Calculated properties

## SnSi3CGe3 (Pmm2), -2.4% biaxial strain in the (001) plane
PBEsol results
atomic volume: 18.6 Å^3/atom

## SnGe7 (P-43m)
PBE results
atomic volume: 25.4 Å^3/atom

## Mg₃Se₂Te (P3̄m1, No. 164)
PBE results
atomic volume: 22.7 Å^3/atom

## SiSSe (P3m1)
PBE+D3(BJ) results
atomic volume: 19.3 Å^3/atom